First-principles data

PbMnO<sub>3</sub> in R-3m, compare: structure; PBEsol against the same structure; PBEsol total energy minus that of the lower structure in the attempt's report 41 meV per atom
In(OH)<sub>3</sub> in R3c, compare: structure; PBEsol against the same structure; PBEsol total energy minus that of the lower structure in the attempt's report 64 meV per atom
TbRhBi in P63mc, compare: structure; PBEsol against the same structure; PBEsol total energy minus that of the lower structure in the attempt's report 56 meV per atom
Na<sub>2</sub>S in P-62m, compare: structure; PBEsol against the same structure; PBEsol total energy minus that of the lower structure in the attempt's report 35 meV per atom
PbWO<sub>4</sub> in I4<sub>1</sub>/amd, compare: structure; PBEsol against the same structure; PBEsol total energy minus that of the lower structure in the attempt's report 44 meV per atom
CaTa<sub>2</sub>O<sub>6</sub> in Pmc2<sub>1</sub>, compare: structure; PBEsol against the same structure; PBEsol total energy minus that of the lower structure in the attempt's report 23 meV per atom
LiBiSe<sub>2</sub> in P-3m1, compare: structure; PBEsol against the same structure; PBEsol total energy minus that of the lower structure in the attempt's report 23 meV per atom
LiFeSi<sub>2</sub>O<sub>6</sub> in P2<sub>1</sub>, compare: structure; PBEsol against the same structure; PBEsol total energy minus that of the lower structure in the attempt's report 70 meV per atom
KCdAs in P6<sub>3</sub>/mmc, compare: structure; PBEsol against the same structure; PBEsol total energy minus that of the lower structure in the attempt's report 33 meV per atom
α-PtO<sub>2</sub> in P-3m1, compare: structure; PBEsol against the same structure; PBEsol total energy minus that of the lower structure in the attempt's report 41 meV per atom
Y<sub>2</sub>Te<sub>3</sub> in R-3m, compare: structure; PBEsol against the same structure; PBEsol total energy minus that of the lower structure in the attempt's report 69 meV per atom